Simulation summary

Compound & Symmetry & System & Method & Remark & Defect formation enthalpy ΔH$_f$ [eV] \\
\hline
Ti$_5$VC$_3$ & Cmmm, #65 & neutral Ti vacancy ($\mathrm{Vac_{Ti}}$) (site 3 of 4), vs. pure elements, 36 atoms/cell & DFT-HSE06 & doubtful: it includes the strain energy of another functional's geometry & 5.24 \\
ScTiCu$_4$Al$_2$ & Fddd, #70 & neutral Ti antisite on the Al site ($\mathrm{Ti_{Al}}$), vs. pure elements, 32 atoms/cell & DFT-r2SCAN & - & 1.89 \\
BaMg$_2$AuZn & I4mm, #107 & neutral Ba vacancy ($\mathrm{V_{Ba}}$), vs. pure elements, 25 atoms/cell & MACE-MPA-0 (machine-learned potential) & - & 2.36 \\
Ca4Au5In & P4/mmm & neutral In vacancy, 40-atom cell, from the pure elements & DFT-r2SCAN & - & 0.62 \\